According to hybrid DFT (HSE06), a freestanding sheet of hafnium zirconium titanium selenide (HfZrTi$_2$Se$_8$) (uniaxial strain of +0.5% in the sheet plane, transverse to the shortest primitive vector) has a transverse in-plane strain ε$_{trans}$ of -0.098 %.
According to DFT (PBEsol), a freestanding sheet of CoCrS$_2$Br$_2$ (uniaxial Δa/a$_0$ = -2%, with a the shortest lattice vector) has a transverse in-plane strain ε$_{trans}$ of 0.159 %.